Simulation summary

Compound & Symmetry & Method & Maximum PM-phase persistent d-shell moment [μB] & Largest instantaneous d-shell magnetic moment [μB] \\
\hline
Ta$_5$W$_4$Pd & P4/mmm & PBEsol+DMFT & 0.041 & 0.847 \\
CrAu$_5$ & Cmmm & PBEsol+DMFT & 4.473 & 4.537 \\